Computed values

At the DFT-PBEsol level, the (001) surface of LiInSi2O6 (C2/c, #15) (film thickness 5.1 Å) shows an electron affinity of 4.70 eV.
At the SevenNet-0 (machine-learned potential) level, an Au-for-Pd substitution (next to 7 Al, 1 Hf and 6 Pd) in intermetallic HfPd3Al2 (P-3m1, #164) (1/18 substitution) shows a substitution energy E_sub of 0.75 eV.
At the DFT-r2SCAN level, Nb substituting for Mo (next to 8 Mo and 4 Ni) in Mo9PtNiCu (P4mm) (1 in 36) shows a DOS near E_F (about ±0.4 eV) of 0.751 states/eV per atom.
According to DFT-r2SCAN, Ta2MnFe7Cd2 (Pm) has a magnetic moment of 1.15 Bohr magnetons per atom.
At the DFT-r2SCAN level, Rb8SeSTe2 (P2/m) shows a VRH shear modulus G of 5.89 GPa, a Hill-averaged Young's modulus of 15.53 GPa, a ΔH_mix relative to Rb4SeTe (R-3m) and Rb4STe (R-3m) of 0.584 meV per atom, a Poisson's ratio from the Hill-averaged bulk and shear moduli of 0.318, an isotropic aggregate V_P of 2.661 km s⁻¹ and a S-wave velocity of the polycrystalline material of 1.375 km s⁻¹.
According to r²SCAN+rVV10, the (100) surface of intermetallic Yb3Co (Pnma, #62) (film thickness 10.7 Å) has a DOS near E_F (about ±0.2 eV) of 7.624 states/eV per atom.
At the DFT-r2SCAN level, an As-for-Te substitution (next to 4 Hg) in cadmium mercury zinc telluride Cd2Hg2ZnTe5 (I-4m2, #119) (x_As = 20%) shows a length of lattice vector a of 4.444 Å, a unit-cell edge length c of 32.66 Å, a ⟨d⟩ from the doped site to its 4 NNs of 2.622 Å and a relative change in volume per atom of -4.970 %.
According to DFT-PBEsol, the (10-10) surface of intermetallic Co4ZnGa3 (R-3m, #166) (film thickness 3.5 Å) has a work function φ of 4.27 eV.
According to optB88-vdW+U, As substituting for O in FeMoO4 (F-43m) (1 in 16) (remark: doubtful: the smearing may have much effect on the result) has a M_tot per cell of 17.2 μ_B.
According to vdW-DF2, a Zr-for-Y substitution in intermetallic YCu3Al2 (Cmcm, #63) (1/4 substitution) (remark: doubtful: it includes the strain energy of another functional's geometry) has a substitution energy E_sub of 0.94 eV.
According to r²SCAN+SOC, the (11-20) surface of intermetallic Y3Sc2 (R-3m, #166) (film thickness 5.1 Å) (remark: doubtful: it includes the strain energy of another functional's geometry) has a specific surface energy of 1.17 J/m².
At the r²SCAN+rVV10 level, the (010) surface of intermetallic Y2PdAuAl4 (Amm2, #38) (film thickness 8.7 Å) shows a specific surface energy of 1.70 J/m².